Calculated properties

Experiment gives VF3 (R-3c) a density of 3.363 g/cm³ (hexagonal). Within r2SCAN+U, VF3 [R-3c] is found to have a density of 3.56 g/cm³ and an energy above competing phases of -127 meV/atom. CoAlO$_5$As [#15] was studied in HSE06, where its volume equals 11 Å³ per atom. Within HSEsol, the potassium beryllium gold sulfide KBeAuS2 [Cmme, no. 67] is found to have a theoretical least direct gap of 1.85 eV, a theoretical band gap with spin-orbit coupling of 1.58 eV, a density of 4.72 g/cm³ and an energy above competing phases of 53 meV/atom. AlRu$_2$Pa [#225] was studied in r²SCAN, where its shear modulus equals 39 GPa and its Young's modulus equals 110 GPa. the potassium dysprosium nickel oxide KDy2NiO5 [C2/m, no. 12] was studied in r2SCAN+U, where its volume equals 13 Å³ per atom. Ga$_5$CoZr [#123] was studied in r²SCAN, where its bulk modulus equals 120 GPa. Rh$_2$YLi [#225] was studied in PBE, where its volume equals 17 Å³ per atom. Co$_8$ThLuB$_2$ [#65] was studied in r²SCAN, where its formation energy equals -0.2 eV per atom.